* In2AgMg4Ba in R-3m: r2SCAN mean atomic volume 26.2 Å^3/atom
* Ni6Cu2Al in P42/mnm: r2SCAN mean atomic volume 10.9 Å^3/atom
* CuCa2Si3 in Fmmm: r2SCAN mean atomic volume 20.2 Å^3/atom
* SrAgFe2Cl8 in C2/m: r2SCAN+U+rVV10 mean atomic volume 27.1 Å^3/atom
* NpAgNaBr6 in P-31c: r2SCAN+rVV10 mean atomic volume 30.3 Å^3/atom
* TaCrBiO6 in Cmm2: r2SCAN+U mean atomic volume 12.2 Å^3/atom
* In6Pt4Ba in P-6m2: r2SCAN mean atomic volume 21.5 Å^3/atom
* RhNi2Sr2 in Immm: r2SCAN mean atomic volume 20.7 Å^3/atom
* Pd5YTe in P4/mmm: r2SCAN mean atomic volume 18.3 Å^3/atom
* GaZn2Zr in P4/mmm: r2SCAN mean atomic volume 16.4 Å^3/atom
* Au4CuMn in P4/mmm: r2SCAN mean atomic volume 16.2 Å^3/atom
* InRh2Mg in P4/mmm: r2SCAN mean atomic volume 15.6 Å^3/atom